HSE06 ΔSCF on r2SCAN+rVV10 geometries predicts that a Ru atom (bonded to 9 C, and to Ge of the surface) of intact adsorbed RuCp2 on unpassivated germanium (100) in the p(2×2) tilted-dimer structure (coverage 0.78 per nm²) (remark: not checked against measurements; partly dissociated, with a bond stretched by over 18%; less sure for a transition metal in a compound) has a core-level Ru 3d5/2 binding-energy shift (relative to Ru bonded to 10 C in gaseous RuCp2) of -0.40 eV.

PBEsol predicts that randomly distributed Al vacancies in cubic RuAl (ruthenium aluminide) (#221) (6.1 per 100 lattice sites, or 12% of the Al sites, begun with parallel moments) (remark: relaxed without spin) has a crystallographic density Dx of 8.08 g/cm3 and a volumetric strain with respect to the ideal crystal with an equal number of sites (error bar of at least 0.5 percentage points) of -2.9 %.

harmonic transition-state theory on rev-vdW-DF2 gives the bond-breaking step that turns adsorbed Hf(NH3)Cl2 into adsorbed Hf(NH3)Cl plus chlorine adatom on Hf/N-terminated HfN(100) (remark: this method missed its lab check on barriers; a lower minimum than the products' lies just after the saddle) a log10 of the reverse rate constant in s⁻¹ at 300 °C, per site at unit coverages of 11.1.

PBEsol on HSE06 geometries gives Y at the Hf position (Y_Hf) in ordered Hf0.5Zr0.5O2 (#7) (polar orthorhombic phase, Hf and Zr in alternate (001) planes, charge +1, spin 1, about C1 symmetry, nucleus: Y with 7 O at 2.15 to 2.40 Å, part of the defect, 4.63 Å from the atom with the most spin) (remark: a lower, rearranged state exists; the defect's images may have set the spin's place) a net spin within the atom's Voronoi cell of 0.003 electrons.

HSE06 predicts that an O vacancy near the interface of SiO2 on relaxed Si0.5Ge0.5(001) (3.1 Å into the amorphous SiO2 from interface 1, at a site bonded to 2 Si, Fermi level at the VBM of Si0.5Ge0.5, against O2 molecules) (remark: one site in one model; not checked against measurements) has a ΔHf (q = +1) of 8.18 eV and a ΔHf (q = 0) of 5.57 eV.

DD-PBE0 on HSE06 geometries gives the Na–Li complex (Na_Zn–Li_Zn) in B4 zinc oxide (charge -1, spin 1/2, about C1 symmetry, nucleus: Na with 4 O at 2.15 to 2.28 Å, part of the defect, 2.28 Å from the atom with the most spin) (remark: the isotropic part lacks core polarization) a ²³Na Fermi contact term of -0.61 MHz and an anisotropic ²³Na hyperfine constant b (A∥ = a + 2b) of 6.45 MHz.

HISS predicts that the O self-interstitial (O_i) in hexagonal lanthanum oxide (net spin 0 μB at charge 0 and 1 μB at charge -1, in a metastable form at charge -1) (remark: one charge is never the lowest (negative U); from an extrapolated curve; such values missed their lab check) has an E(q = -1, Req of q = 0) − E(q = -1, Req of q = -1) of 1.03 eV and a Huang-Rhys parameter for charge state -1, from the relaxed geometry of charge state 0 of 31.

B3LYP-D4/C-PCM predicts that the first intermediate in the aqueous cleavage of the Si-Ge bond of Si(OH)2-Ge on an edge of a ten-atom cage cut from silicon and capped with H, as on a (100) face, with Si elsewhere (a cluster model of SiGe) by F⁻ (3 further explicit waters, etchant at 1 mol/L, associative path; at this point: adduct) has an interatomic distance r(Si-Ge) for the bond to the departing group of 2.894 Å, a new-bond length d(Si–F) of 1.694 Å and a bond angle between the newly attached and departing groups of 174 deg.

B2GP-PLYP-D3(BJ)//ωB97X-D3(BJ) gives gaseous Hf(iPr)(NMe2)3 (name: tris(dimethylamido)(isopropyl)hafnium) (remark: not checked against measurements; the ion is at best metastable) an adiabatic EA of -0.70 eV and a vertical detachment energy of the anion of 0.24 eV.

ωB97M-V/C-PCM//B3LYP-D4 gives the aqueous YCl2(H2O)-OY(OH)2(H2O) + HF2⁻ reaction (Y–O cleavage, Y2O3 cluster model) (3 further explicit waters, etchant at 1 mol/L, a path on which the metal first binds the new group) (remark: this method missed its lab check; the change with temperature is unreliable; the metal has fewer neighbors than in many solids, so may react far more easily than its film; the metal may hold too few waters; ωB97M-V's barriers on metals are below measured ones; forms with a further bridge, which can be much lower, were left out) a decadic logarithm of the Eyring–Polanyi rate per bond in s⁻¹ at 80 °C with etchant at 1 mol dm⁻³ of 3.5.

ωB97X-D3(BJ) predicts that the transition state of the gas-phase protolysis Ru(OH)F4 + H2O → Ru(OH)2F3 + HF (doublet path) (remark: spin-contaminated) has an imaginary frequency magnitude of 628 cm^-1, a net Hirshfeld charge on the first reactant moiety of -0.08 e and a net unpaired spin population on the atoms from the first reactant of 0.99.

B3LYP-D4/C-PCM predicts that the first transition state in the aqueous cleavage of the Si-O bond of Si(OH)3-OGe(OH)3 (a cluster model of SiGe's oxide) by HF with HCl (3 further explicit waters, etchant at 1 mol/L, its parts already together, associative path; at this point: Si-F forms) has an interatomic distance r(Si-O) for the bond to the departing group of 1.646 Å, an imaginary frequency magnitude of 190 cm^-1, a Si-F distance (forming bond) of 2.208 Å and an entering group–reaction centre–leaving group angle of 82 deg.